DFT results

monoclinic potassium arsenide (K₅As₄) (space group P2₁, no. 4); r2SCAN+rVV10; density: 2.64 g/cm³; energy above competing phases: 94 meV/atom; cohesive energy: 2.36 eV/atom; states at Fermi level: 0.12 per eV per atom
Rb2CaO2 (space group Ibam); r²SCAN; density: 3.64 g/cm³; energy above competing phases: 62 meV/atom; cohesive energy: 3.71 eV/atom
orthorhombic calcium ruthenium oxide (CaRuO₄) (space group Pbcn, no. 60); r²SCAN; density: 4.32 g/cm³; energy above competing phases: 3 meV/atom; cohesive energy: 5.11 eV/atom
half-Heusler NiScSb (space group F-43m, no. 216); r2SCAN+rVV10; density: 6.74 g/cm³; energy above competing phases: -240 meV/atom; cohesive energy: 4.97 eV/atom
Sc6Hf2N7 (space group Fm-3m); r²SCAN; density: 6.58 g/cm³; energy above competing phases: 29 meV/atom; cohesive energy: 6.72 eV/atom; states at Fermi level: 0.25 per eV per atom
tetragonal Zr₂GeSiAsTe (space group P4/nmm, no. 129); r²SCAN; density: 6.73 g/cm³; energy above competing phases: 55 meV/atom; cohesive energy: 5.02 eV/atom; states at Fermi level: 0.29 per eV per atom
monoclinic MgSnO₄H₂ (space group Pm, no. 6); r2SCAN+rVV10; density: 4.39 g/cm³; energy above competing phases: 77 meV/atom; cohesive energy: 4.54 eV/atom
tetragonal AlBeMgCuS₄ (space group I-4, no. 82); r²SCAN; density: 2.87 g/cm³; energy above competing phases: 28 meV/atom; cohesive energy: 4.28 eV/atom
hexagonal MoTeSe (space group P-6m2, no. 187); r2SCAN+rVV10; density: 7.28 g/cm³; energy above competing phases: 31 meV/atom; cohesive energy: 4.24 eV/atom
orthorhombic calcium nickel zinc germanide (CaNi₃₅Zn₂₂Ge₆) (space group Cmmm, no. 65); r²SCAN; density: 8.75 g/cm³; energy above competing phases: 78 meV/atom; cohesive energy: 3.65 eV/atom; states at Fermi level: 0.48 per eV per atom
trigonal lead scandium hafnium nitride (Pb₂ScHf₆N₆) (space group P-3m1, no. 164); r²SCAN; density: 12.10 g/cm³; energy above competing phases: 53 meV/atom; cohesive energy: 6.66 eV/atom; states at Fermi level: 0.32 per eV per atom
orthorhombic ordered Sc₂Te₀.₅Se₂.₅ (space group Fdd2, no. 43); r2SCAN+rVV10; density: 4.70 g/cm³; energy above competing phases: 8 meV/atom; cohesive energy: 5.17 eV/atom
tetragonal intermetallic Co₅Ir₂Pd₈ (space group I4/m, no. 87); r²SCAN; density: 12.37 g/cm³; energy above competing phases: 41 meV/atom; cohesive energy: 4.69 eV/atom; states at Fermi level: 0.58 per eV per atom
cubic BAs (space group F-43m); r²SCAN; density: 5.20 g/cm³; energy above competing phases: 19 meV/atom; cohesive energy: 4.63 eV/atom [experiment: density = 5.22 g/cm³]
rhombohedral Zr₈Hf₄C₈S₅ (space group R3m, no. 160); r²SCAN; density: 7.47 g/cm³; energy above competing phases: 65 meV/atom; cohesive energy: 7.21 eV/atom; states at Fermi level: 0.32 per eV per atom
ZrBe2 (space group P6/mmm); r²SCAN; density: 4.43 g/cm³; energy above competing phases: 23 meV/atom; cohesive energy: 4.62 eV/atom; states at Fermi level: 0.56 per eV per atom [experiment: density = 4.429 g/cm³ (X-ray density)]
C40 NbGe₂; r²SCAN; density: 8.15 g/cm³; energy above competing phases: -33 meV/atom; cohesive energy: 5.06 eV/atom; states at Fermi level: 0.47 per eV per atom [experiment: density = 8.2 g/cm³ (CrSi2 type, x-ray density)]
orthorhombic NbRbTeO₆ (space group Imma, no. 74); r²SCAN; density: 4.89 g/cm³; energy above competing phases: -93 meV/atom; cohesive energy: 5.00 eV/atom
monoclinic AlCuLiBS₄ (space group Pc, no. 7); r²SCAN; density: 2.93 g/cm³; energy above competing phases: 27 meV/atom; cohesive energy: 4.31 eV/atom
orthorhombic Ag₂SrGeSe₄ (space group I222, no. 23); r2SCAN+rVV10; density: 5.72 g/cm³; energy above competing phases: -7 meV/atom; cohesive energy: 3.68 eV/atom
monoclinic Al₂MgCaSi₂N₆ (space group Pc, no. 7); r²SCAN; density: 3.21 g/cm³; energy above competing phases: 27 meV/atom; cohesive energy: 5.55 eV/atom
monoclinic radium mercury antimonide (Ra₅Hg₃Sb) (space group P2₁/c, no. 14); r2SCAN+D4; density: 7.77 g/cm³; energy above competing phases: 60 meV/atom; states at Fermi level: 0.81 per eV per atom
Cs2HgSnTe4 (space group I-42m); r2SCAN+rVV10; density: 5.86 g/cm³; energy above competing phases: -23 meV/atom; cohesive energy: 2.70 eV/atom
orthorhombic potassium molybdenum telluride (K₂MoTe₂) (space group Cmce, no. 64); r²SCAN; density: 4.08 g/cm³; energy above competing phases: 155 meV/atom; cohesive energy: 3.12 eV/atom